La4 N2 Se1 Te2 (C2/m) by HSE06 + spin-orbit coupling → undoped carriers of each sign (600 K) 8.7e+14 per cm³, undoped carriers of each sign (900 K) 8.9e+16 per cm³
Ag2 Mg1 Si1 Te4 (I-42m) by HSE06 + spin-orbit coupling → undoped carriers of each sign (600 K) 1.2e+14 per cm³, undoped carriers of each sign (900 K) 1.8e+16 per cm³
Al1 Cu1 Se4 Sn1 (I-4) by HSE06 + spin-orbit coupling → undoped carriers of each sign (900 K) 4.4e+15 per cm³
hexagonal GeSb2Te4 by HSE06 + spin-orbit coupling → undoped carriers of each sign (300 K) 2.2e+16 per cm³, undoped carriers of each sign (600 K) 1.1e+18 per cm³, undoped carriers of each sign (900 K) 7.1e+18 per cm³